Computed values

LiSr2RhH6 [Fm-3m]; isotropic Eliashberg theory in r2SCAN; isotropic Eliashberg Tc (r2SCAN): 2.0 K
alpha-beryllia; r2SCAN, of the electrons alone, at long wavelengths; optical index n: 1.717; Δn: 0.016 [measured: refractive index = 1.724 (at 589 nm), size of the birefringence = 0.015 (bromellite, at 589 nm)]
MgZn(SeCN)4 [P-1]; HSE06; theoretical energy gap: 4.08 eV
Mn5C2 [C2/c]; r2SCAN; ρ: 6.85 g/cm^3; energy relative to the most stable decomposition products: 78 meV atom⁻¹; cohesive energy: 4.48 eV/atom; density of states at the Fermi level: 0.37 per eV per atom [measured: density = 7.36 g/cm³ (X-ray)]
Ga2S3 [Imm2]; r2SCAN, of the electrons alone, at long wavelengths; optical index n: 2.339; Δn: 0.055 [measured: Ga2S3 (β, monoclinic, Cc): size of the birefringence = 0.0239 (single crystal)]
LiMnP [R-3m]; r2SCAN; ρ: 3.14 g/cm^3; energy relative to the most stable decomposition products: 25 meV atom⁻¹; cohesive energy: 3.47 eV/atom [measured: LiMnP (LiMnP type, P4/nmm): density = 3.05 g/cm³ (measured density)]
Ba4Nb2O9 [P63/m]; r2SCAN+rVV10; ρ: 5.57 g/cm^3; energy relative to the most stable decomposition products: 9 meV atom⁻¹; cohesive energy: 6.40 eV/atom
Be(OH)F [C2]; r2SCAN; cell volume per atom: 9.2 Å^3/atom
LiMgH3 [R3c]; r2SCAN (remark: without LO-TO splitting); maximum zone-center phonon frequency (no LO-TO splitting): 1433 cm⁻¹
BaSn2Sb2 [P-3m1]; r2SCAN+rVV10; ρ: 5.67 g/cm^3; cohesive energy: 3.43 eV/atom
K3NaB3N3 [P3], compare: mixture; LDA; DFT-LDA bandgap Eg: 0.00 eV
SmMnSbO [P4/nmm]; r2SCAN; cell volume per atom: 20.3 Å^3/atom